Calculations on a calcium atom occupying an indium lattice site in indium aluminum arsenide (In3AlAs4) (space group P-43m) (alloy with an ordered atomic arrangement) with r2SCAN+rVV10 yield a calcium Bader net charge at a total defect charge of -1 of 1.42 e. Calculations on a neutral Ca atom on Ga's site in H-passivated GaN(000-1) (H coverage of 3/4 monolayer, surface supercell of 1.05 nm²) with r2SCAN+rVV10 (remark: includes a rearrangement of the surface; the polar slab has an unscreened field) yield a calcium Bader charge, fourth atomic layer of 1.44 e. With DFT-r2SCAN, we obtain for a calcium atom occupying an aluminum lattice site in MgAl2O4 spinel a calcium Bader net charge at a total defect charge of -1 of 1.50 e.